{"formula": "Al₃C₄Hf₂", "sg": "P6₃/mmc, no. 194", "xc": "PBEsol", "D(E) averaged from about 0.4 eV below to about 0.4 eV above EF [states/eV per atom]": 0.099}
{"formula": "Tl2Ga2SeTe3", "sg": "Fmm2", "case": "+1.5% uniaxial strain along [100], other dimensions held", "xc": "PBEsol", "remark": "doubtful: the gap is so narrow that the bands may be inverted", "hole effective mass (harmonic mean over directions) [mₑ]": 0.351}
{"formula": "PtS₄Zr", "sg": "P2/m, no. 10", "xc": "PBE+D3(BJ)", "atomic volume [Å³ per atom]": 19.7}
{"formula": "GePt₄Si₃", "sg": "Pm, no. 6", "case": "(001) biaxial strain, ε = -3%", "xc": "PBE", "D(E) averaged from about 0.2 eV below to about 0.2 eV above EF [states/eV per atom]": 0.255, "strain energy [meV atom⁻¹]": 22.93, "direction-averaged in-plane stress σip (positive for tension) [GPa]": -7.882}
{"formula": "GaInP₂", "sg": "Cm, no. 8", "xc": "PBE", "lattice parameter a [Å]": 15.03, "unit-cell edge length b [Å]": 4.039, "c-axis length [Å]": 9.680, "density [g/cm^3]": 4.342, "nearest-neighbor distance averaged over all atoms [Å]": 2.435, "β (conventional cell) [°]": 105.7}
{"formula": "Lu₂MgO₄", "sg": "I4/mmm, no. 139", "xc": "r²SCAN", "atomic volume [Å³ per atom]": 11.5}
{"formula": "Al₄B₃P₇", "sg": "Cm, no. 8", "case": "(001) biaxial strain, ε = -0.5%", "xc": "RPBE", "theoretical direct gap Eg,dir [eV]": 0.952}
{"formula": "LaPb2NbO6", "sg": "Amm2", "case": "+1.5% biaxial strain in the (001) plane", "xc": "PBE", "atomic volume [Å³ per atom]": 18.8}
{"formula": "Hf₂NiSi₄Zr", "sg": "Pm, no. 6", "case": "uniaxial strain ∥ [010]: +2%", "xc": "r²SCAN", "D(E) averaged from about 0.2 eV below to about 0.2 eV above EF [states/eV per atom]": 0.450, "strain energy [meV atom⁻¹]": 2.692, "stress along the uniaxial loading direction (positive for tension) [GPa]": 2.786}
{"formula": "As₂B₄GaN₃", "sg": "Cm, no. 8", "xc": "r²SCAN+rVV10", "hole effective mass (harmonic mean over directions) [mₑ]": 0.493}
{"formula": "Na4BrCl3", "sg": "Pm-3m", "xc": "HSE06@PBE", "theoretical VBM–CBM gap [eV]": 6.13}
{"formula": "Mo₂STe₃", "case": "two-dimensional crystal, biaxially strained in plane by +4.8%", "xc": "PBEsol", "remark": "doubtful", "ionisation energy [eV]": 4.77}